formula  symmetry  functional  result
TlC4O2F2  P-1  r²SCAN  elastic constant C44 11.4 GPa; elastic constant C55 6.0 GPa; elastic constant C66 5.6 GPa; elastic constant C14 -0.5 GPa; elastic constant C15 -1.3 GPa; elastic constant C16 -2.2 GPa
Sr₃Cu₄Si₄  Immm  r²SCAN  elastic constant C11 143 GPa; elastic constant C12 43.8 GPa; elastic constant C13 46.0 GPa; elastic constant C22 106 GPa; elastic constant C23 50.2 GPa; elastic constant C33 141 GPa